DFT results

According to r2SCAN, As3 Ba1 Sr5 (space group No. 2) has a density of 4.11 g/cm³, an energy above competing phases of 12 meV/atom, a cohesive energy of 3.30 eV/atom and a states at Fermi level of 0.11 per eV per atom.
According to PBEsol+DMFT at 600 K with a fixed double counting, paramagnetic, C2 Co2 La1 Y1 (space group No. 8) has a paramagnet's gap by DMFT of 0.0 eV, a mass enhancement by DMFT of 1.43, an electronic heat capacity coefficient γ by DMFT, per formula unit of 15.8 mJ/(mol K²), a largest instantaneous local moment along one axis by DMFT of 1.49 μB and a paramagnet's largest lasting local moment along one axis by DMFT of 0.38 μB.
At the r2SCAN level, Cu1 La1 O3 (space group No. 221) shows a shear modulus of 110 GPa and a Young's modulus of 277 GPa.
According to r2SCAN, the (0001) surface of ilmenite-type CuVO3 (space group No. 148) has a surface energy of 0.5 J/m2.
According to r2SCAN+rVV10, As1 B5 N4 (space group No. 4) has a calculated least direct gap of 2.10 eV.
At the r2SCAN level, Al1 Dy2 Fr1 O5 (space group No. 3) shows a volume of 16 Å³/atom.
At the G0W0 from HSE06 level, Fe3 Mo2 O12 Ta2 (space group No. 1) (start: HSE06) shows a band gap by G0W0 from HSE06 of 1.66 eV, a least direct gap within one spin by G0W0 from HSE06 of 1.73 eV, a splitting of the conduction edge between the spins by G0W0 from HSE06 of 0.82 eV and a splitting of the valence edge between the spins by G0W0 from HSE06 of 2.11 eV.
According to r2SCAN+rVV10, Hf1 P2 Se7 (space group No. 43) has a density of 4.36 g/cm³, an energy above competing phases of 44 meV/atom and a cohesive energy of 3.74 eV/atom.
According to r2SCAN, ScAl3N4 (space group Cm) has a shear modulus of 90 GPa and a Young's modulus of 233 GPa.
At the r2SCAN level, sodium hexafluoroferrate (Na3FeF6) (space group No. 14) shows a density of 3.22 g/cm³, an energy above competing phases of -30 meV/atom and a cohesive energy of 4.20 eV/atom.
According to DD-r2SCANH, bridgmanite (magnesium metasilicate) (space group No. 62) has an excess of the least direct gap over the band gap by DD-r2SCANH of 0.07 eV.
At the r2SCAN level, the (210) surface of Hf1 Si1 W1 (space group No. 62) shows a surface energy of 2.4 J/m2.
According to r2SCAN, O2 Si1 Zn1 (space group No. 1) has a magnetic moment of 0.0 μB/atom.
According to r2SCAN+U+rVV10, Cr1 O6 Sn2 (space group No. 14) has a volume of 11 Å³/atom.
At the PBEsol level, Ca2NiCoN2 (space group P42/mnm) shows a bulk modulus of 118 GPa.
At the r2SCAN+rVV10 level, Au1 Sb1 Te3 (space group No. 194) shows a density of 7.49 g/cm³, an energy above competing phases of 227 meV/atom, a cohesive energy of 2.70 eV/atom and a states at Fermi level of 0.67 per eV per atom.
According to HSE06, Al1 Ba1 O6 Ru1 Sr1 (space group No. 216) has a calculated band gap of 1.9 eV.
At the r2SCAN level, Cd2 Na2 O1 Te2 (space group No. 139) shows a density of 5.48 g/cm³, an energy above competing phases of 42 meV/atom and a cohesive energy of 2.63 eV/atom.
According to r2SCAN, Ir1 La1 O5 Y1 (space group No. 12) has a formation energy of -2.7 eV/atom.
At the r2SCAN+rVV10 level, Cl7 Sb1 Zn1 (space group No. 2) shows a volume of 26 Å³/atom.
At the r2SCAN+rVV10 level, As2 Se3 V3 (space group No. 2) shows a magnetic moment of 0.0 μB/atom.
According to r2SCAN, Ca1 Fe2 La3 N6 P2 Ti2 (space group No. 99) has a density of 5.51 g/cm³, a cohesive energy of 5.65 eV/atom and a states at Fermi level of 0.33 per eV per atom.
At the GW (G0W0 from r2SCAN) level, Ge5 Pt5 Ta4 (space group No. 82) (start: r²SCAN) shows a calculated band gap of 1.4 eV.
At the r2SCAN+U level, CuO (space group P3121) shows a density of 6.81 g/cm³ and an energy above competing phases of 81 meV/atom. Experiment gives CuO (tenorite, C2/c) a density of 6.508 g/cm³ (299 K).